First-principles data

r2SCAN+rVV10 predicts that the reaction Y-O + H2O → Y-OH + H-O of one molecule with one Y-O bond in amorphous phase of Y2O3 (at one 3.91 Å bond picked for a low transition state, with the attacked Y bonded to 5 O, and the leaving O to 3 Y at angles of 81°, 89° and 136° to the bond, before the molecule comes) (remark: a learned potential made the glass) has a Bader charge on Y at the site of attack of 2.15 e and a net Bader charge on the departing O of -1.44 e.